Computed values

r²SCAN on HSE06 geometries run on zinc-blende boron nitride, Cr dopant on a B site, charge +1, spin 1, about Td symmetry, nucleus: B with 4 N at 1.56 to 1.57 Å, 4.43 Å from the atom with the most spin, mean of 12 alike (remark: in a test radical the isotropic part was over 25% off the all-electron value) finished: isotropic ¹¹B hyperfine coupling constant = -0.03 MHz, ¹¹B anisotropic hyperfine constant b (A∥ = a + 2b) = 0.27 MHz